Formula	Symmetry	Case	Theory	Remark	Result
trigonal Mg₃Nb₆O₁₁	P3̄m1	substitutional Gd on the Nb site (Gd(Nb)), 1 in 12	DFT-PBEsol	-	lattice constant a 6.068 Å; lattice constant c 7.502 Å; mean distance from the doped site to its 5 nearest neighbours 2.239 Å; change in volume per atom 1.752 %
tetragonal LiTl₄F₅	I4/m	substitutional O on the F site (O(F)) (2-fold site), 1 in 15	AM05	doubtful: it includes the strain energy of another functional's geometry	substitution energy 3.74 eV
monoclinic HgGa₂Se₂Te₂	C2	neutral Ar interstitial (Arᵢ), 35-atom cell	N12	-	calculated widest gap near the Fermi level 0.693 eV; calculated gap between filled and empty levels 0.693 eV
(1 1 0)-oriented monoclinic SrCaAg surface	C2/m	16.1 Å film	DFT-r2SCAN	-	surface energy 0.62 J/m2
(112̄0)-oriented rhombohedral InAl₃As₃Sb surface	R3m	6.3 Å film	DFT-PBEsol	-	ionization potential 5.12 eV
(1 0 0)-oriented orthorhombic Ag₂H₂F₅ surface	Immm	3.5 Å film	DFT (LDA)	doubtful: it includes the strain energy of another functional's geometry	surface energy 0.46 J/m2
tetragonal TiMo₅Pt₂	P4̄m2	-	MS1	-	density of states within about 0.4 eV of the Fermi level 0.978 states/eV per atom
YCuIn	P-62m	(10-10) surface, 6.4 Å film	DFT-HSE06	-	calculated band gap 0.00 eV